When an Al atom (bonded to 5 O at 1.84 to 1.98 Å; 3.0 Å from the defect's centre; 1.7 Å into the amorphous Al2O3 from the interface at the Si face (0001) of 4H-SiC) at interstitial H (charge +1; 1.2 Å into the amorphous Al2O3 from the interface at the Si face (0001) of 4H-SiC) in a stack of 4H-SiC(0001) with an overlayer of Al2O3 is calculated with HSE06 hybrid DFT (remark: one small model of the interface), the intrinsic-atomic-orbital (IAO) charge of Al (ground state) is 1.28 e.
When an Al atom (bonded to 5 O at 1.76 to 2.04 Å; 3.2 Å from the defect's centre; 3.8 Å into the amorphous Al2O3 from the interface) at an O vacancy (charge +2; 1.9 Å into the amorphous Al2O3 from the interface) in a stack of a-Al2O3/β-Ga2O3(-201) is calculated with HSE06 hybrid DFT (remark: one small model of the interface; the glass has partly ordered), the intrinsic-atomic-orbital (IAO) charge of Al (ground state) is 1.35 e.